Computed values

With HSE06 hybrid DFT, we obtain for Na<sub>Si</sub> in Si<sub>2</sub>CN<sub>4</sub> (silicon carbodiimide nitride) [Aea2] (with the pure elements as reservoirs) (remark: not checked against measurements) a formation energy with Fermi level in mid gap of 6.17 eV, a most stable charge with Fermi level in mid gap of -3 e, a formation energy with Fermi level at valence band top (charge +3) of 4.48 eV, a formation energy with Fermi level at valence band top (charge 0) of 7.99 eV, a formation energy with Fermi level at valence band top (charge -1) of 9.68 eV and a formation energy with Fermi level at valence band top (charge -3) of 14.84 eV.